compound  space group  functional  result  measured
MoRuSi  Pnma  DFT (r2SCAN)  calculated energy band gap 0.0 eV  -
NiMnF6 (nickel manganese fluoride)  I4/m, no. 87  r2SCAN+U  maximum local moment m_max 2.57 μ_B; Js 0.57 T; E(lowest non-FM order) − E(FM) 15 meV per magnetic atom  NiMnF6 (phase not stated): saturation moment per atom 0.569 μB (4.2 K)
Li3Ni2CuSi2 (lithium nickel copper silicide)  P-4m2, no. 115  DFT (r2SCAN)  total magnetic moment per atom 0.0 μB per atom  -
CaBr2 (calcium bromide)  P-3m1, no. 164  DFT (PBE)  ρ 2.90 g/cm³; signed distance to the hull of all other phases (positive above) -1210 meV per atom; cohesive energy of the solid 3.63 eV per atom  CaBr2 (Pnnm): cohesive energy 257.3 kcal/mol (experimental atomization energy per formula unit); CaBr2 (orthorhombic, Pnnm): density 3.353 g/cm³ (298 K)
LuZrTaO6 (lutetium zirconium tantalum oxide)  Pmn21, no. 31  DFT (r2SCAN)  ΔHf -3.5 eV per atom  -
CePdGe2 (cerium palladium germanide)  Cmcm, no. 63  DFT (r2SCAN)  ΔHf -0.8 eV per atom  -
Hf3Si2N6  R3m, no. 160  a learned potential, which relaxed it where DFT didn't  MLIP-relaxed volume 11.31 Å3/atom; MLIP formation energy of the MLIP-relaxed structure -1.448 eV per atom; MLIP E_hull (MLIP-relaxed structure) 161 meV per atom  -
Ti5Sb3Se  P63/mcm, no. 193  DFT (PBEsol)  atomic volume 18 Å3/atom  -
Rb2PdAs2 (rubidium palladium arsenide)  Cmcm, no. 63  HSEsol  calculated energy band gap 1.6 eV  -
PbTa2O6  P-31m  DFT (r2SCAN)  atomic volume 15 Å3/atom  -
Al3O4F  P-1  r2SCAN+rVV10  atomic volume 9 Å3/atom  -
ScAsO4  I41/a, no. 88  DFT (r2SCAN)  calculated energy band gap 4.2 eV  -